Computed values

α-cristobalite SiO2(101) with 4.9 single silanols per nm², etch step (*O)Si(CH3)3 + HF(g) + NH3(g) → *OH + NH3(g) + SiF(CH3)3(g) (HF breaking the last Si-O back bond, with NH3 as the proton's relay), 1.63 nm² cell by r²SCAN+rVV10 → highest occupied level of the slab (before the step, relative to vacuum) -7.30 eV, lowest unoccupied level of the slab (before the step, relative to vacuum) -1.37 eV
Cl/Si(100), coverage 3.4 Cl nm⁻², adsorbed on the clean p(2×2) buckled-dimer reconstruction, 1.18 nm² surface cell by HSE06//r²SCAN+rVV10 (remark: r2SCAN+rVV10 missed its lab check on level shifts) → highest occupied level of the slab (relative to vacuum) -6.09 eV, lowest unoccupied level of the slab (relative to vacuum) -4.93 eV